Calculations on In3RuY4 (#123) (gap: HSE06) with r2SCAN, with independent particles yield a thickness for OD 3 at 193 nm of 52 nm, a refractive index n of the film at 193 nm of 0.98 and an extinction coefficient k of the film at 193 nm of 2.15.
With PBEsol, with independent particles, we obtain for RuO2 (#136) (gap: HSE06) a thickness for OD 3 at 193 nm of 87 nm, a refractive index n of the film at 193 nm of 2.25 and an extinction coefficient k of the film at 193 nm of 1.20.
With r2SCAN, with independent particles, we obtain for Ga3ZnTh4 (#38) (gap: HSE06) a thickness for OD 3 at 193 nm of 45 nm, a refractive index n of the film at 193 nm of 1.59 and an extinction coefficient k of the film at 193 nm of 2.38.
Calculations on Sc2Cu5Al5 (Pmmm) (gap: HSE06) with r2SCAN, with independent particles yield a thickness for OD 3 at 193 nm of 54 nm, a refractive index n of the film at 193 nm of 0.93 and an extinction coefficient k of the film at 193 nm of 2.10.